crystal	system	method	remark	segregation energy of the defect from the IrAl lattice interior (negative = trapped at the boundary) [eV]
diffusion of the Ir self-interstitial along the coincidence interface of IrAl(110) with O-terminated α-quartz SiO2(0001)	near-coincidence 10:6 cell, rotated through 0°, SiO2 layer under 1.4% and -0.6% in-plane strain	DFT (PBEsol)	the same calculation in r2SCAN missed its lab check; an idealized interface; metastable, as the host can rebuild around the defect	-6.46
substitutional Ag–V_Al pair diffusion along the Σ3 (111)[1-10] symmetric tilt grain boundary in CsCl-type IrAl	-	RPBE	not checked against measurements	0.92